Calculated properties

PBEsol run on Ti2W2Co2CuAg [Pm], 2 + 2 superlattice finished: V/N = 13.9 Å³/atom
PET-OMAD-S (machine-learned potential) run on Zn₂SeS [No. 129], 2 + 2 superlattice finished: V/N = 17.1 Å³/atom